First-principles data

[DFT-PBE] PdPtSbBi [P3m1], +1.8% shear strain between [11-20] and [0001]: mean density of states in a window of roughly ±0.2 eV centred on E_F = 0.555 states/eV per atom, ⟨v_F⟩ = 6.989 10⁵ m/s, energy difference ΔE with respect to the unstrained lattice = 0.665 meV per atom, shearing stress (τ) = 0.521 GPa
[DFT-r2SCAN] CdCuSb [F-43m, No. 216], in the unit cell of MgCuSb: mean density of states in a window of roughly ±0.2 eV centred on E_F = 0.265 states/eV per atom, ⟨v_F⟩ = 8.502 10⁵ m/s
[optB88-vdW] TiMoN2 [P-6m2], at 4 GPa: mean density of states in a window of roughly ±0.2 eV centred on E_F = 0.570 states/eV per atom, ⟨v_F⟩ = 2.456 10⁵ m/s
[DFT (LDA)] Sc2AlAs3 [P-6m2, No. 187]: mean density of states in a window of roughly ±0.2 eV centred on E_F = 0.201 states/eV per atom
[vdW-DF2] gold (Au) [Fm-3m, No. 225]: mean density of states in a window of roughly ±0.2 eV centred on E_F = 0.300 states/eV per atom, ⟨v_F⟩ = 13.59 10⁵ m/s, shear modulus (VRH average) = 11.80 GPa, modulus of elasticity (Hill average) = 33.99 GPa, C11 = 102.7 GPa, C12 = 91.43 GPa [experiment: shear modulus 28 GPa (fcc, polycrystal), Young's modulus 77 GPa (298 K, commercially pure), C11 186 GPa (single crystal, 298 K, adiabatic), C12 166 GPa (single crystal)]
[DFT-PBEsol] rutile vanadium dioxide [P42/mnm, No. 136]: mean density of states in a window of roughly ±0.2 eV centred on E_F = 0.503 states/eV per atom, spin polarisation in the vicinity of the Fermi level = 82.97 %
[DFT-r2SCAN] antiperovskite Fe3NiN: mean density of states in a window of roughly ±0.2 eV centred on E_F = 0.644 states/eV per atom, spin polarisation in the vicinity of the Fermi level = -77.22 %
[DFT (LDA)] Al3Ti3C4 [P3m1, No. 156]: mean density of states in a window of roughly ±0.2 eV centred on E_F = 0.531 states/eV per atom
[DFT (LDA)] Sn2PbSi5 [Cmm2, No. 35]: mean density of states in a window of roughly ±0.2 eV centred on E_F = 0.046 states/eV per atom
[DFT-PBEsol] Ni2In-type Cu2In, in the unit cell of Ni2In: mean density of states in a window of roughly ±0.2 eV centred on E_F = 0.171 states/eV per atom
[DFT-PBE] ZrTaC2 [R-3m]: mean density of states in a window of roughly ±0.2 eV centred on E_F = 0.288 states/eV per atom, ⟨v_F⟩ = 7.186 10⁵ m/s
[DFT-PBE] RuFe [Pm-3m]: mean density of states in a window of roughly ±0.2 eV centred on E_F = 1.422 states/eV per atom, ⟨v_F⟩ = 3.627 10⁵ m/s, spin polarisation in the vicinity of the Fermi level = -9.93 %, max. atomic spin moment m_s = 2.498 μB, ΔE relative to Cmmm = -79.41 meV per atom
[DFT (LDA)] tungsten triselenide (WSe3) [Pm-3m, No. 221]: mean density of states in a window of roughly ±0.2 eV centred on E_F = 0.669 states/eV per atom, ⟨v_F⟩ = 6.192 10⁵ m/s, shear modulus (VRH average) = 33.01 GPa, modulus of elasticity (Hill average) = 88.14 GPa, C11 = 200.9 GPa, C12 = 33.22 GPa
[DFT-PBE] triiron tetraselenide (Fe3Se4) [C2/m, No. 12], (010)-plane biaxial strain: +1.6%: mean density of states in a window of roughly ±0.2 eV centred on E_F = 0.836 states/eV per atom, spin polarisation in the vicinity of the Fermi level = -38.43 %, max. atomic spin moment m_s = 1.660 μB [experiment: unstrained Fe3Se4 (monoclinic, pseudo NiAs type, C2/m): ordered moment 2.27 μB (powder, for Fe, 4.2 K, Fe(2) site, 4(i), neutron diffraction)]
[DFT-PBEsol] NiZrP2 [P4/nmm]: mean density of states in a window of roughly ±0.2 eV centred on E_F = 0.401 states/eV per atom
[vdW-DF] ZrW2 [Fd-3m, No. 227]: mean density of states in a window of roughly ±0.2 eV centred on E_F = 0.470 states/eV per atom